Within RPBE//r²SCAN+rVV10, the reaction H2O → OH* + H* (dissociative adsorption) on bare Ag(111) (1.15 nm² cell) (remark: r2SCAN+rVV10 missed its lab check on barriers) is found to have a barrier height referenced to the adsorbed state of 1.94 eV, a transition-state energy relative to the separated reactants of 2.00 eV, an activation energy of the reverse reaction of 0.35 eV and an energetic span δE, max(E$_{j}$ − E$_{i}$) with state j after state i of 2.00 eV.
The etch step (*N)2(*NH)Si(OCH3) + HCl(g) → (*N)2(*NH)SiCl + CH3OH(g) (HCl replacing OCH3) on β-Si$_{3}$N$_{4}$(0001) surface with 6.0 NH$_{2}$ groups and 6.0 NH groups per nm² (periodic slab with a lateral area of 1.50 nm²) was studied in RPBE//r²SCAN+rVV10 (remark: r2SCAN+rVV10 missed its lab check on barriers; a higher saddle may lie on the way; a proton is already shared or passed in the adsorbed state; the saddle may be that of another motion), where its E$_{act}$ (adsorbed reactants → TS) equals 1.94 eV.
Within r²SCAN+rVV10, the etch step (*Ge)Ge(OH)3 + HF(g) → *GeH + GeF(OH)3(g) (HF breaking the last Ge-Ge back bond; once the site has reacted with 2 H2O) on H-Ge(111) surface with each top Ge atom singly terminated (periodic slab with a lateral area of 1.25 nm²) (remark: this method missed its lab check on barriers) is found to have an E$_{act}$ (adsorbed reactants → TS) of 1.87 eV and a transition-state energy relative to the separated reactants of 1.30 eV.
Within r²SCAN+rVV10, the reaction Si-O + NH3 → Si-NH2 + H-O of one molecule with one Si-O bond in amorphous SiO2 of low density (at one 1.61 Å bond picked as typical, with the attacked Si bonded to 4 O, and the leaving O to 2 Si at an angle of 146° to the bond) (remark: barely checked against measurements; the glass is a bond-switching model; probably about 0.2 eV too low, to judge by coupled cluster on molecules; the starting state may be no true minimum) is found to have an E$_{TS}$ − E(lowest state of the molecule beside the bond) of 2.10 eV.
The etch step *RuCl + *Cl → RuCl2(g) (the Ru is an adatom, and takes Cl from the terrace) on RuAl(110) with 1.0 Cl per nm² on its terrace (lateral cell area of 1.00 nm²) was studied in r²SCAN+rVV10 (remark: not checked against measurements; a higher saddle may lie on the way; a lower path may exist; r2SCAN+rVV10's magnetism here may be an artefact), where its energy barrier equals 0.78 eV and its activation energy of the reverse reaction, measured from the adsorbed products equals 0.45 eV.
Within HSE06-D3(BJ)//r²SCAN+rVV10 with a ωB97M-V cluster correction, the etch step (*GeH)(*Si)2Si(OH) + HF(g) + H2O(g) → (*GeH)(*Si)2SiF + H2O(g) + H2O(g) (HF replacing OH, with H2O as the proton's relay) on dimer-reconstructed (100) face of Si$_{0.5}$Ge$_{0.5}$ with OH bound to each dimer's silicon atom and H to its germanium partner, alternating sides along the row (Si site with initial bond lengths Si–O 1.66 Å, Si–Si 2.35 and 2.36 Å, Si–Ge 2.47 Å, cleavage of the 1.66 Å bond, 1.22 nm² surface cell) (remark: r2SCAN+rVV10 missed its lab check on barriers; one random arrangement of the alloy; the saddle covers only part of the step) is found to have an E$_{act}$ (adsorbed reactants → TS) of 0.74 eV, a transition-state energy relative to the separated reactants of -0.50 eV, an activation energy of the reverse reaction starting from the adsorbed products of 0.73 eV and an overall activation barrier including desorption (largest uphill energy difference from any state to a later one) of 0.86 eV.
The reaction C3H8(g) → CH(CH3)2* + H* (dissociative adsorption; CH(CH3)2 goes to the In atom and H to the N atom) at two top atoms that face each other across a trough (bare In and bare N) on clean (10$\bar{1}$0) surface of InN (1.61 nm² slab cell) was studied in r²SCAN+rVV10 (remark: this method missed its lab check on barriers), where its barrier height referenced to the adsorbed state equals 0.80 eV, its transition-state energy relative to the separated reactants equals 0.30 eV, its activation energy of the reverse reaction equals 1.53 eV and its energetic span δE, max(E$_{j}$ − E$_{i}$) with state j after state i equals 0.80 eV.
Within r²SCAN on r²SCAN+rVV10 geometries, the reaction Mg-O + HF → Mg-F + H-O of one molecule with one Mg-O bond in amorphous MgAl2O4 (at the bond with the lowest transition state found) (remark: barely checked against measurements; a learned potential made the glass; probably about 0.2 eV too low, to judge by coupled cluster on molecules; the search is unsure in glasses with a metal; the molecule may have easier ways to react; the attacked bond doesn't fully break; includes the molecule's move from another atom, where it may react more easily) is found to have an E$_{TS}$ − E(lowest state of the molecule beside the bond) of 0.12 eV.
The reaction O-H* + SnMe4 → O-SnMe3* + CH4 (first ligand exchange) on hydroxylated rutile SnO2(110), with 4.7 terminal OH and 4.7 bridging OH per nm² (1.29 nm² cell) was studied in rev-vdW-DF2//r²SCAN+rVV10 (remark: r2SCAN+rVV10 missed its lab check on barriers; sensitive to the slab's thickness), where its barrier height referenced to the adsorbed state equals 1.19 eV, its transition-state energy relative to the separated reactants equals 0.82 eV, its reverse reaction barrier relative to the adsorbed product state equals 1.90 eV and its overall barrier height, largest energy difference between any state and a later, higher one, counting desorption equals 1.19 eV.
Within HSE06-D3(BJ)//r²SCAN+rVV10, the reaction GeH3SiH3(g) → GeH2SiH3* + H* (dissociative adsorption) at the two atoms of one dimer (bare Si and bare Si) on otherwise H-passivated Si(001)-(2 × 1) surface (periodic cell with a 2.36 nm² cross section) (remark: r2SCAN+rVV10 missed its lab check on barriers) is found to have an E$_{act}$ (adsorbed reactants → TS) of 0.21 eV, a transition-state energy relative to the separated reactants of -0.47 eV, an activation barrier for the reverse reaction of 2.38 eV and an overall barrier height, max(E$_{j}$ − E$_{i}$) over all states i and later states j of 0.21 eV.
Within r²SCAN+rVV10, the ligand transfer F* + Si(CH3)3(OCH3) → OCH3* + SiF(CH3)3, which hands OCH3 to a top Li atom (originally bonded to 5 F) on LiF(100) (1.18 nm² cell) (remark: this method missed its lab check on barriers; a lower path may exist; a surface atom is also pulled from its site) is found to have an E(TS) − E(adsorbed state) of 2.25 eV, a transition-state energy relative to the separated reactants of 1.68 eV and an activation energy of the reverse reaction, measured from the adsorbed products of 0.17 eV.
The reaction O-HfCl3* + H2O → O-HfCl2(OH)* + HCl (co-reactant's ligand exchange; following O-H* + HfCl4 → O-HfCl3* + HCl; the grafted Hf is bonded to two O and one OH of the surface) on amorphous Ta2O5 with 4.7 OH per nm² (1.27 nm² cell) was studied in HSE06-D3(BJ)//r²SCAN+rVV10 (remark: r2SCAN+rVV10 missed its lab check on barriers; a lower path may exist; one patch of a glass that a learned potential made; other bonds change too; the barrier may be largely the molecule's release from another site), where its highest minimum-to-saddle barrier equals 0.85 eV and its transition-state energy relative to the separated reactants equals -0.03 eV.